First-principles data

InGaZnO₄ (amorphous, quench rate = 270 K/ps), O atom (bonded to 1 In, 1 Ga and 2 Zn; 3.35 Å from the defect) at an O vacancy (charge 0; the missing O was bonded to 1 In, 2 Ga and 1 Zn; nearest metals Ga at 1.5 Å, Zn at 1.7 Å, Ga at 2.4 Å, In at 2.5 Å and In at 3.5 Å) | LAK on r²SCAN geometries (remark: such values missed their lab check; a learned potential made the glass) | nuclear quadrupole coupling constant C_Q of ¹⁷O: 2.74 MHz
amorphous Ga-Zn oxide (Ga:Zn = 5:1), O atom (bonded to 3 Ga at 1.82 to 1.94 Å), defect-free, quenched sample 2 | HSE06 on r²SCAN geometries (remark: such values missed their lab check; a learned potential made the glass) | nuclear quadrupole coupling constant C_Q of ¹⁷O: 4.87 MHz
amorphous In-Ga-Zn oxide (In:Ga:Zn = 5:1:3), O atom (bonded to 2 Ga and 2 Zn; 3.51 Å from the defect) at an O vacancy holding one H (charge +1; as H on metal; the missing O was bonded to 1 Ga and 2 Zn; nearest metals Ga at 1.9 Å, Zn at 2.0 Å, Zn at 2.3 Å, In at 3.0 Å and Ga at 3.4 Å) | LAK on r²SCAN geometries (remark: such values missed their lab check; a learned potential made the glass) | nuclear quadrupole coupling constant C_Q of ¹⁷O: 3.06 MHz
amorphous In-Ga-Zn oxide (In:Ga:Zn = 1:1:4), O atom (bonded to 1 In and 3 Zn; 3.59 Å from the defect) at an O vacancy holding two H (charge +2; as one H on metal and a hydroxyl; the missing O was bonded to 1 In and 3 Zn; nearest metals Zn at 1.9 Å, Zn at 2.0 Å, Zn at 2.4 Å, In at 2.6 Å and Ga at 3.1 Å) | LAK on r²SCAN geometries (remark: such values missed their lab check; a learned potential made the glass) | nuclear quadrupole coupling constant C_Q of ¹⁷O: -1.81 MHz
a-InGaO (In:Ga = 1:1), O atom (bonded to 2 In and 2 Ga; 3.54 Å from the defect) at an O vacancy holding one H (charge -1; as H on metal; the missing O was bonded to 3 In and 1 Ga; nearest metals In at 2.0 Å, Ga at 2.1 Å, In at 2.2 Å, In at 2.4 Å and Ga at 3.2 Å) | HSE06 on r²SCAN geometries (remark: such values missed their lab check; a learned potential made the glass; it may ionize in a larger cell; metals trap two of the electrons, and in HSE06 such forms are almost never as stable as charge +1) | nuclear quadrupole coupling constant C_Q of ¹⁷O: 3.66 MHz
amorphous InGaZnO_x (In/Ga/Zn molar ratio 3/2/1), O atom (bonded to 2 In and 1 Ga at 1.85 to 2.12 Å), sample 1, generated by quenching, no defect introduced | HSE06 on r²SCAN geometries (remark: such values missed their lab check; a learned potential made the glass) | nuclear quadrupole coupling constant C_Q of ¹⁷O: 5.51 MHz
amorphous In-Ga-Zn oxide (In:Ga:Zn = 4:1:1), O atom (bonded to 3 In at 2.05 to 2.15 Å), defect-free, quenched sample 4 | r²SCAN with semicore states (remark: such values missed their lab check; a learned potential made the glass; the sign means little, as η is near 1) | nuclear quadrupole coupling constant C_Q of ¹⁷O: 5.44 MHz
amorphous InGaZnO_x (In/Ga/Zn molar ratio 2/3/1), O atom (bonded to 1 In and 2 Ga; 2.64 Å from the defect) at interstitial H (charge -1; as a hydroxyl; nearest metals Zn at 2.5 Å, Ga at 2.5 Å, Ga at 2.6 Å, Ga at 2.8 Å and Ga at 3.2 Å) | LAK on r²SCAN geometries (remark: such values missed their lab check; a learned potential made the glass; metals trap two of the electrons, and in HSE06 such forms are almost never as stable as charge +1) | nuclear quadrupole coupling constant C_Q of ¹⁷O: 5.62 MHz
amorphous InGaZnO_x (In/Ga/Zn molar ratio 4/2/3), O atom (bonded to 1 Ga and 3 Zn; 3.29 Å from the defect) at an O vacancy holding two H (charge +2; as one H on metal and a hydroxyl; the missing O was bonded to 3 In; nearest metals In at 2.1 Å, In at 2.5 Å, Zn at 2.8 Å, In at 2.9 Å and Zn at 3.4 Å) | DFT-r2SCAN (remark: such values missed their lab check; a learned potential made the glass) | nuclear quadrupole coupling constant C_Q of ¹⁷O: -3.75 MHz | EFG tensor asymmetry: 0.60
amorphous InGaZnO_x (In/Ga/Zn molar ratio 3/1/1), O atom (bonded to 3 In; 3.05 Å from the defect) at an O vacancy (charge +2; the missing O was bonded to 4 In; nearest metals In at 2.3 Å, In at 2.4 Å, In at 2.5 Å, In at 2.6 Å and In at 3.6 Å) | DFT-r2SCAN (remark: such values missed their lab check; a learned potential made the glass) | nuclear quadrupole coupling constant C_Q of ¹⁷O: 5.17 MHz | EFG tensor asymmetry: 0.61
a-InGaO (In:Ga = 1:2), O atom (bonded to 2 In and 1 Ga at 1.86 to 2.17 Å), sample 2, generated by quenching, no defect introduced | DFT-r2SCAN (remark: such values missed their lab check; a learned potential made the glass) | nuclear quadrupole coupling constant C_Q of ¹⁷O: -3.70 MHz | EFG tensor asymmetry: 0.74
amorphous InGaZnO_x (In/Ga/Zn molar ratio 2/1/2), O atom (bonded to 2 Ga and 1 Zn; 3.03 Å from the defect) at an O vacancy (charge +2; the missing O was bonded to 1 Ga and 3 Zn; nearest metals Ga at 1.8 Å, Zn at 2.0 Å, Zn at 2.2 Å, Zn at 2.7 Å and In at 3.6 Å) | HSE06 on r²SCAN geometries (remark: such values missed their lab check; a learned potential made the glass) | nuclear quadrupole coupling constant C_Q of ¹⁷O: -5.01 MHz
amorphous In-Ga-Zn oxide (In:Ga:Zn = 1:3:6), O atom (bonded to 1 Ga and 2 Zn; 2.88 Å from the defect) at interstitial H (charge -1; as a hydroxyl; nearest metals Zn at 2.5 Å, Zn at 2.6 Å, In at 2.7 Å, Ga at 3.0 Å and Zn at 3.0 Å) | DFT-r2SCAN (remark: such values missed their lab check; a learned potential made the glass; it may ionize in a larger cell; metals trap two of the electrons, and in HSE06 such forms are almost never as stable as charge +1; includes a lasting rearrangement of the glass) | nuclear quadrupole coupling constant C_Q of ¹⁷O: 3.93 MHz | EFG tensor asymmetry: 0.68
a-InGaO (In:Ga = 2:1), O atom (bonded to 2 In and 2 Ga; 3.19 Å from the defect) at interstitial H (charge -1; as a hydroxyl; nearest metals In at 2.4 Å, In at 2.6 Å, In at 2.7 Å, In at 2.8 Å and Ga at 3.1 Å) | HSE06 on r²SCAN geometries (remark: such values missed their lab check; a learned potential made the glass; metals trap two of the electrons, and in HSE06 such forms are almost never as stable as charge +1) | nuclear quadrupole coupling constant C_Q of ¹⁷O: 2.34 MHz
amorphous Ga-Zn oxide (Ga:Zn = 1:5), O atom (bonded to 1 Ga and 2 Zn; 2.83 Å from the defect) at an O vacancy holding one H (charge +1; as H on metal; the missing O was bonded to 1 Ga and 3 Zn; nearest metals Zn at 1.5 Å, Zn at 2.1 Å, Zn at 2.1 Å, Ga at 2.4 Å and Zn at 3.4 Å) | DFT-r2SCAN (remark: such values missed their lab check; a learned potential made the glass) | nuclear quadrupole coupling constant C_Q of ¹⁷O: 3.89 MHz | EFG tensor asymmetry: 0.55
amorphous InGaZnO_x (In/Ga/Zn molar ratio 1/2/1), O atom (neighbours Ga at 1.87 Å (which has 4 O), In at 2.11 Å (5 O), In at 2.22 Å (6 O), In at 2.58 Å (4 O); 2.07 Å from the defect) at an O vacancy (charge 0; the missing O was bonded to 3 In and 1 Ga; nearest metals In at 1.3 Å, Ga at 2.0 Å, In at 2.4 Å, In at 2.5 Å and Zn at 3.1 Å) | LAK on r²SCAN geometries (remark: such values missed their lab check; a learned potential made the glass) | nuclear quadrupole coupling constant C_Q of ¹⁷O: 4.30 MHz | EFG tensor asymmetry: 0.37